{"compound": "monoclinic ordered Ge0.5Sn2Si0.5N4", "space_group": "Pm", "method": "PBEsol", "remark": "doubtful: the cell and its end members may not have kept one structure", "E_mix (ref. GeSi5N8 and GeSn5N8, both Pm) [meV per atom]": 36.83}